First-principles data

A freestanding sheet of Mn2Ga2Se5 (bilayer, parallel stacking, Se above subsurface Se) was studied in DFT-r2SCAN (remark: doubtful), where its spin polarisation near the Fermi level equals 78.14 %.